(dimethylamino)trimethylsilane adsorbed on TiN(111) capped by 1 ML O in the next-layer N positions, with one in three O bearing H (simulation cell cross-section 0.93 nm²) was studied in r2SCAN+rVV10, where its shortest N–H distance between the molecule and the surface (N in the molecule, H in the surface) equals 1.49 Å, its maximum adsorption-induced Si–N bond stretching in the molecule equals 3 % and its net charge of the adsorbed molecule by Bader charge analysis equals 0.13 e.